Computed values

Calculations on AuRbS2 (#127) with PET-OMat-S (machine-learned potential) yield a Hill-averaged shear modulus GH of 10.50 GPa, a Hill-averaged Young's modulus of 27.45 GPa, an elastic stiffness constant C11 of 30.12 GPa, an elastic stiffness constant C12 of 13.76 GPa, an elastic stiffness constant C13 of 11.35 GPa and an elastic stiffness constant C33 of 105.2 GPa. With rev-vdW-DF2, we obtain for Ge2SSe5Sn (#8) a Hill-averaged shear modulus GH of 19.16 GPa, a Hill-averaged Young's modulus of 48.70 GPa, a highest Γ-point phonon frequency of the simulation cell of 297.8 1/cm, a mixing energy relative to Sn3SSe5 and Ge3SSe5 in the P31m structure of 11.45 meV/atom and a Voigt-Reuss-Hill Poisson ratio ν_VRH of 0.271. Calculations on Hf3In4O12 (#1) with MACE-MPA-0 (machine-learned potential) yield a Hill-averaged shear modulus GH of 68.11 GPa, a Hill-averaged Young's modulus of 181.2 GPa, a highest Γ-point phonon frequency of the simulation cell of 705.3 1/cm, a Voigt-Reuss-Hill Poisson ratio ν_VRH of 0.330, a speed of sound (longitudinal, polycrystalline) of 5.710 km s⁻¹ and a polycrystalline shear wave velocity of 2.874 km s⁻¹. With MACE-MPA-0 (machine-learned potential), we obtain for Al4As4GaInP2 (#12) a Hill-averaged shear modulus GH of 37.99 GPa, a Hill-averaged Young's modulus of 99.07 GPa, a highest Γ-point phonon frequency of the simulation cell of 244.4 1/cm, a mixing energy relative to GaAl2PAs2 and InAl2PAs2 in the Immm structure of 0.845 meV/atom, a Voigt-Reuss-Hill Poisson ratio ν_VRH of 0.304 and a speed of sound (longitudinal, polycrystalline) of 5.258 km s⁻¹. Calculations on Zr4FeAg (P4/mcc) with EAM (force field) (remark: doubtful: it relaxed to a cell whose proportions differ from the given one's by over 8%) yield a Hill-averaged shear modulus GH of 21.94 GPa, a Hill-averaged Young's modulus of 61.74 GPa, an elastic stiffness constant C11 of 126.2 GPa, an elastic stiffness constant C12 of 117.3 GPa, an elastic stiffness constant C13 of 89.24 GPa and an elastic stiffness constant C33 of 155.1 GPa. With PET-OMat-S (machine-learned potential), we obtain for Cu3Sc2AlSiSe8 (P-4) a Hill-averaged shear modulus GH of 14.84 GPa, a Hill-averaged Young's modulus of 40.24 GPa, an elastic stiffness constant C11 of 59.15 GPa, an elastic stiffness constant C12 of 34.49 GPa, an elastic stiffness constant C13 of 42.55 GPa and an elastic stiffness constant C33 of 64.05 GPa. With PET-MAD-S 1.6 (machine-learned potential), we obtain for CSb2Sc2Y2 (#139) a Hill-averaged shear modulus GH of 42.39 GPa, a Hill-averaged Young's modulus of 106.5 GPa, an elastic stiffness constant C11 of 150.3 GPa, an elastic stiffness constant C12 of 34.23 GPa, an elastic stiffness constant C13 of 31.59 GPa and an elastic stiffness constant C33 of 159.7 GPa. With r2SCAN, we obtain for MnNi6Pt5 (#65) (remark: doubtful) a Hill-averaged shear modulus GH of 90.51 GPa, a Hill-averaged Young's modulus of 238.2 GPa, a Voigt-Reuss-Hill Poisson ratio ν_VRH of 0.316, a speed of sound (longitudinal, polycrystalline) of 4.780 km s⁻¹, a polycrystalline shear wave velocity of 2.479 km s⁻¹ and a θD from the mean sound velocity of 351.4 K. With SevenNet-l3i5 (machine-learned potential), we obtain for Cr4Mo5 (#139) a Hill-averaged shear modulus GH of 59.62 GPa, a Hill-averaged Young's modulus of 164.9 GPa, an elastic stiffness constant C11 of 281.8 GPa, an elastic stiffness constant C12 of 197.3 GPa, an elastic stiffness constant C13 of 210.2 GPa and an elastic stiffness constant C33 of 329.5 GPa. Calculations on NbSi10W4 (#139) with MACE-MPA-0 (machine-learned potential) yield a Hill-averaged shear modulus GH of 183.2 GPa, a Hill-averaged Young's modulus of 453.4 GPa, an elastic stiffness constant C11 of 481.1 GPa, an elastic stiffness constant C12 of 197.3 GPa, an elastic stiffness constant C13 of 156.2 GPa and an elastic stiffness constant C33 of 614.1 GPa. Calculations on Na2RaSe4Sn (#121) with PBEsol yield a Hill-averaged shear modulus GH of 10.06 GPa, a Hill-averaged Young's modulus of 26.93 GPa, an elastic stiffness constant C11 of 54.65 GPa, an elastic stiffness constant C12 of 19.89 GPa, an elastic stiffness constant C13 of 16.05 GPa and an elastic stiffness constant C33 of 39.62 GPa. Calculations on Mo8Ta (#139) with PET-MAD-S 1.6 (machine-learned potential) yield a Hill-averaged shear modulus GH of 98.81 GPa, a Hill-averaged Young's modulus of 250.3 GPa, an elastic stiffness constant C11 of 313.9 GPa, an elastic stiffness constant C12 of 113.3 GPa, an elastic stiffness constant C13 of 108.5 GPa and an elastic stiffness constant C33 of 320.2 GPa. With EAM (force field), we obtain for Pt2Pd3Cu (P4/mmm) a Hill-averaged shear modulus GH of 59.87 GPa, a Hill-averaged Young's modulus of 163.3 GPa, an elastic stiffness constant C11 of 301.6 GPa, an elastic stiffness constant C12 of 138.9 GPa, an elastic stiffness constant C13 of 174.3 GPa and an elastic stiffness constant C33 of 228.6 GPa. Calculations on Co2La6Rh (#162) with PET-OMat-S (machine-learned potential) yield a Hill-averaged shear modulus GH of 9.51 GPa, a Hill-averaged Young's modulus of 24.96 GPa, an elastic stiffness constant C11 of 50.09 GPa, an elastic stiffness constant C12 of 21.45 GPa, an elastic stiffness constant C13 of 10.79 GPa and an elastic stiffness constant C33 of 27.14 GPa. Calculations on ordered BeSn0.5Si0.5Sb2 (#82) with r2SCAN yield a Hill-averaged shear modulus GH of 38.37 GPa, a Hill-averaged Young's modulus of 93.91 GPa, an elastic stiffness constant C11 of 95.07 GPa, an elastic stiffness constant C12 of 38.97 GPa, an elastic stiffness constant C13 of 36.99 GPa and an elastic stiffness constant C33 of 94.06 GPa. With PET-MAD-S 1.6+D3(BJ) (machine-learned potential), we obtain for Br2FKSn (#11) a Hill-averaged shear modulus GH of 9.43 GPa, a Hill-averaged Young's modulus of 24.09 GPa and a Voigt-Reuss-Hill Poisson ratio ν_VRH of 0.278. With Stillinger-Weber (force field), we obtain for HgZn4SeS3Te (Pm) a Hill-averaged shear modulus GH of 25.83 GPa, a Hill-averaged Young's modulus of 70.45 GPa, a highest Γ-point phonon frequency of the simulation cell of 440.1 1/cm, a mixing energy relative to HgZn4Se4Te and HgZn4S4Te in the R3m structure of 8.339 meV/atom, a Voigt-Reuss-Hill Poisson ratio ν_VRH of 0.364 and a speed of sound (longitudinal, polycrystalline) of 4.680 km s⁻¹. Calculations on Li2BaCaP2 (C2/m) with SevenNet-0 (machine-learned potential) yield a Hill-averaged shear modulus GH of 22.03 GPa, a Hill-averaged Young's modulus of 57.37 GPa, an elastic stiffness constant C11 of 88.20 GPa, an elastic stiffness constant C12 of 31.19 GPa, an elastic stiffness constant C13 of 34.36 GPa and an elastic stiffness constant C33 of 63.14 GPa. With PET-OMat-S (machine-learned potential), we obtain for HfPd5Cu2 (I4/mmm) a Hill-averaged shear modulus GH of 62.48 GPa, a Hill-averaged Young's modulus of 166.1 GPa, an elastic stiffness constant C11 of 241.8 GPa, an elastic stiffness constant C12 of 102.1 GPa, an elastic stiffness constant C13 of 145.8 GPa and an elastic stiffness constant C33 of 187.8 GPa. Calculations on TaNbCo2P2 (Pmn21) with SevenNet-l3i5 (machine-learned potential) yield a Hill-averaged shear modulus GH of 80.41 GPa, a Hill-averaged Young's modulus of 216.9 GPa, a highest Γ-point phonon frequency of the simulation cell of 376.4 1/cm, a mixing energy relative to TaCoP and NbCoP in the Pnma structure of -2.830 meV/atom, a Voigt-Reuss-Hill Poisson ratio ν_VRH of 0.349 and a speed of sound (longitudinal, polycrystalline) of 5.948 km s⁻¹. Calculations on CdSn5Se6 (C2/m) with PBEsol yield a Hill-averaged shear modulus GH of 24.62 GPa, a Hill-averaged Young's modulus of 64.42 GPa, a Voigt-Reuss-Hill Poisson ratio ν_VRH of 0.308, a speed of sound (longitudinal, polycrystalline) of 3.743 km s⁻¹, a polycrystalline shear wave velocity of 1.971 km s⁻¹ and a θD from the mean sound velocity of 222.2 K. Calculations on AsIn3NSb (#8) with PET-OMAD-S (machine-learned potential) yield a Hill-averaged shear modulus GH of 16.48 GPa, a Hill-averaged Young's modulus of 45.14 GPa, a Voigt-Reuss-Hill Poisson ratio ν_VRH of 0.370, a speed of sound (longitudinal, polycrystalline) of 3.630 km s⁻¹, a polycrystalline shear wave velocity of 1.651 km s⁻¹ and a θD from the mean sound velocity of 188.5 K. Calculations on AgCs4Cu3O4 (#42) with PBEsol yield a Hill-averaged shear modulus GH of 9.15 GPa, a Hill-averaged Young's modulus of 24.58 GPa, a highest Γ-point phonon frequency of the simulation cell of 606.0 1/cm, a mixing energy relative to CsAgO and CsCuO in the I4/mmm structure of -0.002 meV/atom, a Voigt-Reuss-Hill Poisson ratio ν_VRH of 0.344 and a speed of sound (longitudinal, polycrystalline) of 2.746 km s⁻¹. Calculations on ordered Y2Si2.5Ge0.5 (#12) with PET-OMAD-S (machine-learned potential) yield a Hill-averaged shear modulus GH of 56.21 GPa, a Hill-averaged Young's modulus of 137.7 GPa, a highest Γ-point phonon frequency of the simulation cell of 388.0 1/cm, a mixing energy relative to Y2Ge3 and Y2Si3 in the Immm structure of 2.915 meV/atom, a Voigt-Reuss-Hill Poisson ratio ν_VRH of 0.225 and a speed of sound (longitudinal, polycrystalline) of 5.752 km s⁻¹. Calculations on MgPt3 (Pm-3m) with PET-OMat-S (machine-learned potential) yield a Hill-averaged shear modulus GH of 63.09 GPa, a Hill-averaged Young's modulus of 169.5 GPa, an elastic stiffness constant C11 of 228.3 GPa, an elastic stiffness constant C12 of 156.5 GPa, an elastic stiffness constant C44 of 92.00 GPa and a Voigt-Reuss-Hill Poisson ratio ν_VRH of 0.343. Calculations on AsSc4Se4 (#87) with MACE-MPA-0 (machine-learned potential) yield a Hill-averaged shear modulus GH of 42.63 GPa, a Hill-averaged Young's modulus of 101.0 GPa, an elastic stiffness constant C11 of 117.4 GPa, an elastic stiffness constant C12 of 18.17 GPa, an elastic stiffness constant C13 of 15.71 GPa and an elastic stiffness constant C33 of 148.9 GPa. Calculations on Ni3CoPt2 (Pm) with EAM (force field) yield a Hill-averaged shear modulus GH of 56.98 GPa, a Hill-averaged Young's modulus of 156.1 GPa, a highest Γ-point phonon frequency of the simulation cell of 280.4 1/cm, a mixing energy relative to NiPt and NiCo in the P2/m structure of -33.42 meV/atom, a Voigt-Reuss-Hill Poisson ratio ν_VRH of 0.370 and a speed of sound (longitudinal, polycrystalline) of 4.360 km s⁻¹. Calculations on W5MoAlNi (Pmm2) with EAM (force field) yield a Hill-averaged shear modulus GH of 114.0 GPa, a Hill-averaged Young's modulus of 300.2 GPa, a highest Γ-point phonon frequency of the simulation cell of 326.1 1/cm, a mixing energy relative to W5MoAl2 and W5MoNi2 in the P-4m2 structure of 7.023 meV/atom, a Voigt-Reuss-Hill Poisson ratio ν_VRH of 0.317 and a speed of sound (longitudinal, polycrystalline) of 5.477 km s⁻¹. With PET-OMat-S (machine-learned potential), we obtain for Mo2NiRu (#139) a Hill-averaged shear modulus GH of 113.9 GPa, a Hill-averaged Young's modulus of 297.4 GPa, an elastic stiffness constant C11 of 331.4 GPa, an elastic stiffness constant C12 of 235.9 GPa, an elastic stiffness constant C13 of 190.8 GPa and an elastic stiffness constant C33 of 391.7 GPa. Calculations on Br5Cs2In (#123) with vdW-DF3-opt2 yield a Hill-averaged shear modulus GH of 6.08 GPa, a Hill-averaged Young's modulus of 15.82 GPa, an elastic stiffness constant C11 of 25.95 GPa, an elastic stiffness constant C12 of 2.48 GPa, an elastic stiffness constant C13 of 6.22 GPa and an elastic stiffness constant C33 of 42.02 GPa. With MACE-MPA-0 (machine-learned potential), we obtain for As2In2ORb2 (#12) a Hill-averaged shear modulus GH of 13.51 GPa, a Hill-averaged Young's modulus of 34.43 GPa, a highest Γ-point phonon frequency of the simulation cell of 518.8 1/cm, a Voigt-Reuss-Hill Poisson ratio ν_VRH of 0.275, a speed of sound (longitudinal, polycrystalline) of 3.016 km s⁻¹ and a polycrystalline shear wave velocity of 1.682 km s⁻¹. With SevenNet-0 (machine-learned potential), we obtain for Co4HfSi4V3 (#6) a Hill-averaged shear modulus GH of 54.65 GPa, a Hill-averaged Young's modulus of 150.2 GPa, a highest Γ-point phonon frequency of the simulation cell of 418.8 1/cm, a mixing energy relative to HfCoSi and VCoSi in the Pnma structure of 3.401 meV/atom, a Voigt-Reuss-Hill Poisson ratio ν_VRH of 0.374 and a speed of sound (longitudinal, polycrystalline) of 6.060 km s⁻¹.